monoclinic BaSrPb4Te6 (space group C2/m) (ε_[010] = -2.4%, uniaxial) was studied in HISS+SOC (remark: doubtful: the step to a band edge, which was taken from another method's bands, may not hold here), where its calculated smallest direct gap equals 1.051 eV.